Simulation summary

Task: estimate the evGW0@r2SCAN result for Cu2GaInSe4 [I-4, #82].
Answer: calculated energy gap 0.5 eV

Task: estimate the LDA result for CsH6RbSi [F-43m, #216].
Answer: calculated energy gap 2.0 eV

Q: What does rev-vdW-DF2 give for Ag2S2SeSiTeZn [Cm, #8]?
A: The calculated energy gap is 0.0 eV.

Task: estimate the HSEsol result for FI3Li2V [Immm, #71].
Answer: calculated energy gap 2.3 eV

Q: What does TPSS give for hcp Fe [P63/mmc]?
A: The calculated energy gap is 0.0 eV.
In experiments on Fe (phase not stated), the band gap is 0 eV (a metal, no gap).

Q: What does HSEsol+SOC give for Mg3Zn2 [P-3m1]?
A: The calculated energy gap is 0.0 eV.

Q: What does HSE03 give for Co2PdSn4 [R-3m, #166] (+2.25% isotropic strain within the (0001) plane)?
A: The calculated energy gap is 0.0 eV.

Q: What does HSE03+SOC give for CoSiTa4 [I422, #97] (-1.6% uniaxial strain parallel to [110])?
A: The calculated energy gap is 0.0 eV.

Task: estimate the HSE06 result for AsLa2O2SbZn2 [P4mm, #99] (+1.6% isotropic strain within the (001) plane).
Answer: calculated energy gap 0.8 eV

Q: What does HSE06 give for Ge2NiPtZr2 [P-4m2, #115]?
A: The calculated energy gap is 0.6 eV.

Task: estimate the PBE0 result for AgMn2GaSe4 [I-42m] (on the lattice of AgCd2GaSe4).
Answer: calculated energy gap 2.1 eV

Task: estimate the r2SCAN0 result for Cd4MnSe2Te3 [Imm2, #44] (remark: not the ground state).
Answer: calculated energy gap 2.2 eV